Simulation summary

Q: What does rev-vdW-DF2 give for the reaction Ir(C2H4)2Cp(g) + 16/5 N2H4(g) → Ir(s) + 32/5 HCN(g) + 9/2 H2(g) + 13/5 CH4(g) (remark: this method missed its lab check, putting depositions too far uphill)?
A: The electronic reaction energy is 3.69 eV, the reaction free energy with each gas at 1 bar (200 °C) is -4.27 eV, the reaction free energy with each gas at 1 bar (300 °C) is -5.60 eV and the reaction free energy with each gas at 1 bar (400 °C) is -6.94 eV.

Q: What does r2SCAN+rVV10//rev-vdW-DF2 give for the reaction MoOCl4(g) + 3 HCOOH(g) → Mo(s) + 3 CO2(g) + 4 HCl(g) + H2O(g) (remark: this method missed its lab check, putting depositions too far uphill)?
A: The electronic reaction energy is 0.90 eV, the reaction free energy with each gas at 1 bar (200 °C) is -1.88 eV, the reaction free energy with each gas at 1 bar (300 °C) is -2.38 eV and the reaction free energy with each gas at 1 bar (400 °C) is -2.89 eV.

Task: estimate the optB88-vdW//rev-vdW-DF2 result for the reaction Co(EtCp)2(g) + 2 SiH3N(CH3)2(g) → CoSi2(s) + 2 cyclo[C(CCH2)CHCHCHCH](g) + 2 CH3NCH2(g) + 7 H2(g) (remark: this method missed its lab check, putting depositions too far uphill).
Answer: electronic reaction energy 7.16 eV, reaction free energy with each gas at 1 bar (200 °C) 0.95 eV, reaction free energy with each gas at 1 bar (300 °C) -0.09 eV and reaction free energy with each gas at 1 bar (400 °C) -1.15 eV

Task: estimate the RPBE//rev-vdW-DF2 result for the reaction Pt(CH₃)₂(CO)₂(g) + 1/2 CH₃OH(g) → Pt(s) + 5/2 CO(g) + 2 CH₄(g), per Pt atom deposited (remark: this method missed its lab check, putting depositions too far uphill).
Answer: electronic reaction energy 0.02 eV, reaction free energy with each gas at 1 bar (200 °C) -1.94 eV, reaction free energy with each gas at 1 bar (300 °C) -2.31 eV and reaction free energy with each gas at 1 bar (400 °C) -2.66 eV

Q: What does r2SCAN+rVV10//rev-vdW-DF2 give for the net reaction CoH(PF₃)₄(g) + 2O₂(g) = Co(s) + 4POF₃(g) + (1/2)H₂(g) (remark: this method missed its lab check, putting depositions too far uphill)?
A: The electronic reaction energy is -9.66 eV, the reaction free energy with each gas at 1 bar (200 °C) is -10.53 eV, the reaction free energy with each gas at 1 bar (300 °C) is -10.70 eV and the reaction free energy with each gas at 1 bar (400 °C) is -10.87 eV.

Q: What does optB88-vdW//rev-vdW-DF2 give for the reaction 1/2 [Cu(Me-amd)]2(g) + [Al(CH3)2Cl]2(g) → Cu(s) + Al(Me-amd)Cl2(g) + Al(CH3)3(g) + CH3(g) (Me-amd: N,N'-dimethylacetamidinate) (remark: this method missed its lab check, putting depositions too far uphill)?
A: The electronic reaction energy is 1.18 eV, the reaction free energy with each gas at 1 bar (200 °C) is -0.23 eV, the reaction free energy with each gas at 1 bar (300 °C) is -0.49 eV and the reaction free energy with each gas at 1 bar (400 °C) is -0.75 eV.

Task: estimate the RPBE//rev-vdW-DF2 result for the reaction Cu(hfac)(cod)(g) + 7/6 [AlH(CH3)2]3(g) → CuAl2(s) + Al(hfac)(CH3)2(g) + 1/2 Al(CH3)3(g) + cod(g) + 7/2 CH4(g) (cod: 1,5-cyclooctadiene, hfac: hexafluoroacetylacetonate) (remark: this method missed its lab check, putting depositions too far uphill).
Answer: electronic reaction energy -3.83 eV, reaction free energy with each gas at 1 bar (200 °C) -5.90 eV, reaction free energy with each gas at 1 bar (300 °C) -6.35 eV and reaction free energy with each gas at 1 bar (400 °C) -6.79 eV

Q: What does RPBE//rev-vdW-DF2 give for the reaction Rh(acac)(cod)(g) + 1/2 CH3OH(g) → Rh(s) + cod(g) + Hacac(g) + 1/2 HCHO(g) (Hacac: acetylacetone (enol), acac: acetylacetonate, cod: 1,5-cyclooctadiene) (remark: this method missed its lab check, putting depositions too far uphill)?
A: The electronic reaction energy is 0.29 eV, the reaction free energy with each gas at 1 bar (200 °C) is -0.74 eV, the reaction free energy with each gas at 1 bar (300 °C) is -0.93 eV and the reaction free energy with each gas at 1 bar (400 °C) is -1.12 eV.